- La2SeO5 (space group Aem2): HSE06 calculated min. direct gap 5.015 eV